Calculated properties

| Formula | System | Method | Remark | Result |
|---|---|---|---|---|
| reaction Al(N(CH3)2)(iPr-amd)* → Al(iPr-amd)* + N(CH3)2* on Al-terminated NiAl(100) | iPr-amd: N,N'-diisopropylacetamidinate | optB88-vdW//rev-vdW-DF2 | this method puts whole depositions too far uphill | ΔE_r (each adsorbed species calculated separately) -0.24 eV |
| conversion of adsorbed CHC(O)CHCC and adsorbed oxygen into adsorbed CCCHC(C)O and adsorbed OH on Rh(100) | - | RPBE//rev-vdW-DF2 | not checked against measurements | ΔE_r (each adsorbed species calculated separately) -0.32 eV |
| SiH2Cl2* → SiH2Cl* + Cl* on Ni/Si-terminated NiSi(111) with 1.3 iPr-amd per nm² | 1.54 nm² cell, iPr-amd: N,N'-diisopropylacetamidinate | optB88-vdW//rev-vdW-DF2 | not checked against measurements | ΔE_r (each adsorbed species calculated separately) -1.13 eV |
| CHNH(ads) → CNH(ads) + H(ads) on RuAl(110) with mixed Al/Ru termination | - | rev-vdW-DF2 | not checked against measurements | ΔE_r (each adsorbed species calculated separately) 0.03 eV |
| otherwise clean GaN(10-10) surface | reaction GaCl3(g) + NH2* → NH(GaCl2)* + HCl(g) (exchange with a surface group; the two bonds swap partners) at a surface Ga atom, a neighbouring N bears H, 1.32 nm² cell | r2SCAN+rVV10 | not checked against measurements; other bonds change too | overall reaction energy, from separated reactants to separated products -0.95 eV |
| reaction Al(N(CH3)2)3I* → Al(N(CH3)2)2I* + N(CH3)2* on Al/Cu-terminated θ-CuAl2(101) | - | RPBE//rev-vdW-DF2 | this method puts whole depositions too far uphill | ΔE_r (each adsorbed species calculated separately) -0.81 eV |
| H transfer to the surface (Si3H8* → SiH3SiH2SiH2* + H*) on the Si-terminated (112) slab of tetragonal WSi2 with a preadsorbed O layer of 12.9 atoms nm⁻² | 1.24 nm² cell | optB88-vdW//rev-vdW-DF2 | not checked against measurements; the surface itself rearranges; it may split as it lands; may include a further rebuilding of the surface | ΔE_r (each adsorbed species calculated separately) -0.26 eV |
| SiH2CH3* → CH3* + SiH2* on Pt(111) | - | r2SCAN+rVV10//rev-vdW-DF2 | not checked against measurements | ΔE_r (each adsorbed species calculated separately) -0.65 eV |
| CH3CH2CH2CH2* → CH3CH2CH2CH* + H* on the Al-terminated Ni2Al3(10-11) surface | - | rev-vdW-DF2 | not checked against measurements | ΔE_r (each adsorbed species calculated separately) -0.01 eV |
| reaction H2* → 2 H* on Si-terminated PtSi(011) (axes b < a < c) precovered with 15.8 Si per nm² | 1.58 nm² cell | optB88-vdW//rev-vdW-DF2 | not checked against measurements; the surface itself rearranges; the layer rearranges into a lower form than its reference; an adsorbed state may be short-lived; the search may have missed a lower arrangement of the layer | ΔE_r (each adsorbed species calculated separately) -1.46 eV |
| reaction SiH4* + F* → SiH3* + HF* on Si-terminated ZrSi2(021) (axes c < a < b) | - | RPBE//rev-vdW-DF2 | not checked against measurements | ΔE_r (each adsorbed species calculated separately) 0.24 eV |
| decomposition step of surface-bound cyclic C(CH3)CH2CH2CH2CH2 to cyclic C(CH3)CH2CH2CH2CH plus adsorbed H on Ir(100) | - | optB88-vdW//rev-vdW-DF2 | not checked against measurements | ΔE_r (each adsorbed species calculated separately) -0.65 eV |
| elementary step ZrCl4(ads) + AlI2(ads) → AlClI2(ads) + ZrCl3(ads) on Al-terminated D0_23 ZrAl3(110) | - | optB88-vdW//rev-vdW-DF2 | this method puts whole depositions too far uphill | ΔE_r (each adsorbed species calculated separately) 0.56 eV |
| step NiCl2* + Si* → NiCl* + SiCl* on Si-terminated NiSi2(111) at a pre-existing Si coverage of 15.6 per nm² | 1.15 nm² cell | RPBE//rev-vdW-DF2 | this method puts whole depositions too far uphill; an adsorbed state may be short-lived; it may split as it lands; the surface itself rearranges | ΔE_r (each adsorbed species calculated separately) -0.66 eV |
| fluorinated (-111)-oriented slab of monoclinic HfO2 with 18.3 × 10¹⁴ fluorine atoms per cm² | ligand transfer F* + SiCl(CH3)3 → Cl* + SiF(CH3)3, which hands Cl to a top Hf atom (originally bonded to 5 F and 3 O), 1.31 nm² cell | HSE06-D3(BJ)//r2SCAN+rVV10 | not checked against measurements; a surface atom is also pulled from its site; the product has a lower form; the starting site has a lower form; the surface is metastable, as it has a lower form | net reaction energy including product desorption, relative to the separated reactants 0.40 eV; E_des(product) 0.44 eV |
| fluorine loss from adsorbed SiF2I (SiF2I* → SiFI* + F*) on the Mo/Si-terminated (110) slab of tetragonal MoSi2 | - | RPBE//rev-vdW-DF2 | not checked against measurements | ΔE_r (each adsorbed species calculated separately) 0.92 eV |
| surface reaction CH4* → CH3* + H* on CoSi (100), Co/Si-terminated, carrying 6.8 CH3 per nm² beforehand | 1.17 nm² cell | RPBE//rev-vdW-DF2 | not checked against measurements; the layer rearranges into a higher form than its reference, and a lower one may exist | ΔE_r (each adsorbed species calculated separately) 1.27 eV |
| GeS2 (amorphous) | reaction Ge-S + H2S → Ge-SH + H-S of one molecule with one Ge-S bond, at one 2.21 Å bond picked as typical, with the attacked Ge bonded to 4 S, and the leaving S to 2 Ge at an angle of 98° to the bond | r2SCAN+rVV10 | this method missed its lab check on reaction energies; a learned potential made the glass | Δ_rE relative to the infinitely separated molecule and glass, negative if exoergic 0.64 eV |
| elementary step Si3H8* → SiH3SiH2SiH2* + H* on NbSi2(10-12) (Si termination) with CH3 pre-adsorbed at 7.8 per nm² | 1.53 nm² cell | r2SCAN+rVV10//rev-vdW-DF2 | not checked against measurements; the surface itself rearranges; it may split as it lands; an adsorbed state may be short-lived; may include a further rebuilding of the surface | ΔE_r (each adsorbed species calculated separately) -0.31 eV |
| fluorinated (110) face of rutile-phase SnO2 carrying 9.3 fluorine atoms per square nanometer | ligand transfer F* + Sn(acac)2 → acac* + SnF(acac), which hands acac to a top Sn atom (originally bonded to 5 O and 1 F), 1.29 nm² cell | RPBE//r2SCAN+rVV10 | not checked against measurements; sensitive to the slab's thickness | net reaction energy including product desorption, relative to the separated reactants 0.61 eV; reaction energy from the separated reactants to the adsorbed products, before desorption 1.33 eV; E_des(product) -0.72 eV |
| dissociation of SiClF* into SiCl* and F* on the Si-terminated HfSi(210) surface (lattice parameters b < c < a) | - | r2SCAN+rVV10//rev-vdW-DF2 | not checked against measurements | ΔE_r (each adsorbed species calculated separately) -0.11 eV |
| elementary step SiFN(CH3)2* + * → N(CH3)2* + SiF* on Si-terminated Mo5Si3(110) | - | RPBE//rev-vdW-DF2 | not checked against measurements | ΔE_r (each adsorbed species calculated separately) 0.08 eV |
| 2×1-reconstructed Ge(001), otherwise H-terminated | reaction SiCl3* + H* → SiCl2* + HCl(g) (elimination from an adsorbed fragment; the group's Cl leaves with the other site's H, and its Si atom bonds to that site) at neighbouring atoms of two dimers in one row (Ge-SiCl3 and Ge-H), 2.56 nm² cell | r2SCAN+rVV10 | not checked against measurements | reaction energy with products at infinite separation 1.92 eV; pre-desorption reaction energy (to adsorbed products) 1.62 eV; energy required to desorb the gaseous product 0.29 eV |
| borophosphosilicate glass with three B and two P to 14 Si (modelled as Si28B6P4O75) | reaction P-O + HBr → P-Br + H-O of one molecule with one P-O bond, at one 1.56 Å bond picked for a low transition state, with the attacked P bonded to 4 O, and the leaving O to 1 B and 1 P at an angle of 110° to the bond | r2SCAN+rVV10 | this method missed its lab check on reaction energies; the glass is a bond-switching model; other bonds change too; includes a lasting rearrangement of the glass | Δ_rE relative to the infinitely separated molecule and glass, negative if exoergic 0.52 eV |